At the RPBE level, Al diffusion along the Σ17 (410)[001] symmetric tilt grain boundary in fcc Cu (remark: the same calculation in r2SCAN missed its lab check) shows an energy of substitutional Al relative to the lowest-energy Al configuration there of 0.00 eV, an energy difference between the substitutional Al–vacancy pair on Cu sites and the most stable state of Al there of 0.32 eV and a ΔE_int for Al (interstitial or interstitialcy, relative to the most stable Al state there) of 0.26 eV.